OFR2 run on BaSe2O5 (C2/c, #15) finished: direction-averaged hole mass m_h (harmonic mean) = 1.443 m₀
mTASK run on Tl2S2Te (Cmc2_1, #36), (110) surface plane, 11.9 Å slab finished: electron affinity χ = 2.16 eV
GGA-PBEsol run on CoPt7 (Fm-3m, #225), Ir-for-Co substitution, on 1 of 4 sublattice sites finished: ΔE_sub = 0.85 eV
r2SCAN+SOC run on ScTi2Ru3 (P4/mmm), (110) surface, 8.7 Å film finished: surface energy γ = 2.56 J/m²
GGA-PBEsol run on CdZrF6 (Fm-3m, #225), neutral Cd on the Zr site, 32-atom simulation cell finished: total magnetization of the cell = 1.999 μB, maximum local spin moment = 0.290 μB
r2SCAN+rVV10 run on double perovskite MgLa2GeO6, H-for-O substitution, on 1 of 18 sublattice sites finished: ΔE_sub = 6.39 eV
MACE-MPA-0 (machine-learned potential) run on Sc6O5 (C2/m) finished: volume per atom = 12.5 A^3/atom
MS1 run on W3MoS2Te6 (Pmm2), Sb substituting for W (site 3 of 3), 1 in 6 finished: calculated ε(lowest unoccupied) − ε(highest occupied) = 0.000 eV
HSE06 hybrid DFT run on Sc4Ru3Si (P4/mmm, #123), (110) surface plane, 4.6 Å slab finished: calculated band-gap energy = 0.00 eV
r2SCAN+rVV10 run on Nb3WSeTe7 (Cm, #8), neutral Te self-interstitial, pure-element reservoirs, 36-atom supercell finished: defect formation enthalpy ΔH_f = 2.09 eV
PET-MAD-S 1.6 (machine-learned potential) run on HfTa2Si2 (P4/mbm, #127) finished: volume per atom = 16.2 A^3/atom
GGA-PBEsol run on ordered Zr1.5Ti0.5CSn (P3m1, #156), neutral Zr-site vacancy (site 2 of 3), 32-atom simulation cell finished: mean density of states in a window of roughly ±0.4 eV centred on E_F = 0.358 states/eV per atom
GGA-PBEsol run on ZnInSn (F-43m) finished: lowest zone-center optical phonon frequency (negative if imaginary) = 98.21 1/cm
r2SCAN+D3(BJ)-ATM run on Pt2Pd (I4/mmm, #139), (110) surface plane, 5.9 Å slab finished: mean density of states in a window of roughly ±0.2 eV centred on E_F = 1.825 states/eV per atom
rVV10 run on Pt2Ni (I4/mmm, #139), (001) surface plane, 22.0 Å slab finished: mean density of states in a window of roughly ±0.2 eV centred on E_F = 1.335 states/eV per atom, spin polarization ratio near the Fermi energy = -47.37 %, maximum local spin moment = 0.932 μB, orbital contribution to the magnetic moment of the most magnetic element = 0.015 μB
BEEF-vdW run on LuNi, (010) slab, thickness ~8 Å, La replacing the outermost Lu atoms finished: vacuum work function = 3.09 eV
HSE06+D3(BJ) run on Sb2SSeI2 (Pm, #6) finished: calculated maximum gap around the Fermi energy = 1.406 eV, calculated ε(lowest unoccupied) − ε(highest occupied) = 1.406 eV
GGA-PBEsol run on HfCoGe2 (P4/nmm), (101) surface, 10.4 Å film finished: vacuum work function = 4.78 eV
AM05 run on Rh2As2TeSe (P21) (remark: doubtful: it includes the strain energy of another functional's geometry) finished: RhAsTe–RhAsSe mixing energy (P213 endmembers as reference) = 26.00 meV per atom
HSE06 hybrid DFT run on breathing pyrochlore CuInCr4S8, P-for-S substitution (next to 3 Cr and 1 In), on 1 of 16 sublattice sites finished: calculated maximum gap around the Fermi energy = 0.636 eV, calculated ε(lowest unoccupied) − ε(highest occupied) = 0.000 eV, total magnetization of the cell = 23 μB, maximum local spin moment = 3.083 μB
HSE06 hybrid DFT run on corundum-type V2O3 (R-3c) finished: maximum local spin moment = 1.666 μB [experiment: ordered moment 1.2 μB (for V)]
GGA-PBEsol run on SnBiAs3S7 (Cm) finished: volume per atom = 21.8 A^3/atom
MACE-MPA-0 (machine-learned potential) run on Ge3Si5C6 (P1), N substituting for C (site 6 of 6), 1 in 12 finished: ΔE_sub = -0.95 eV
vdW-DF2 run on NiSn (P6_3/mmc, #194), (10-10) surface plane, 13.6 Å slab finished: vacuum work function = 4.19 eV